Pca2_1 HfO2 (111) slab in vacuum (6 cation layers), polar axis c, OH⁻ and H⁺ added on the positive and negative faces (1 × each), co-doped 2 Y for Hf and 1 O vacancy per 45 Å² cell, dopants in the positive face's top cation layer / r²SCAN on r²SCAN+rVV10 geometries (remark: the same calculation in r2SCAN+rVV10 missed its lab check; includes a lasting rearrangement of the host) / Y seg. energy vs. mid-slab position (favourable when negative): -1.261 eV per Y